DFT results

Compound, Space group, Functional, Remark, Result
P2TeS6, R3, r²SCAN+rVV10 and r²SCAN, signs depend on the cell's orientation, piezoelectric coefficient d11 -4.0 pC/N; piezoelectric coefficient d14 98.1 pC/N; piezoelectric coefficient d15 -33.9 pC/N; piezoelectric coefficient d22 46.6 pC/N; piezoelectric coefficient d31 0.2 pC/N; piezoelectric coefficient d33 -2.6 pC/N
ordered InAs0.5P0.5, I-42d, DFT-r2SCAN, -, lattice dilation term of the bandgap temperature coefficient at 300 K -0.07 meV/K; ΔE_g from zero-point lattice expansion -20 meV; implicit (lattice dilation) shift of E_g at 300 K from its static-lattice value -30 meV